compound & symmetry & method & low-frequency dielectric constant & expt. \\
\hline
Cs2NaAlSb2 & Ibam & r²SCAN & 10.7 & - \\
Ni₂Sc₂Se₃ & Imm2, no. 44 & r²SCAN & 16.6 & - \\
Th₂Si(P₂O₇)₃ & P2₁, no. 4 & r²SCAN & 7.9 & - \\
α-GaF₃ & - & r²SCAN+rVV10 & 6.2 & - \\
ErSc₃O₆ & Pcca, no. 54 & GGA-PBEsol & 16.3 & - \\
LiLuTe₂ & R3̄m, no. 166 & r²SCAN+rVV10 & 18.4 & - \\
ordered Cs₀.₅K₁.₅Se & Pn3̄m, no. 224 & r²SCAN+rVV10 & 6.3 & - \\
Rb₂KTlCl₄ & R3m, no. 160 & r²SCAN+rVV10 & 11.4 & - \\
wurtzite LiF & P63mc & r²SCAN+rVV10 & 4.1 & LiF (NaCl structure, Fm-3m): static permittivity = 9.3 (single crystal, 298 K) \\
MoTe₂ & P6₃/mmc, no. 194 & HSE06+D3 & 17.9 & static permittivity = 22.3 (2H, in the basal plane, infrared reflectivity) \\
Na₃CuSn₂S₆ & P6₃, no. 173 & r²SCAN & 13.5 & - \\
Rb₃TlF₆ & P2₁/c, no. 14 & r²SCAN & 7.2 & - \\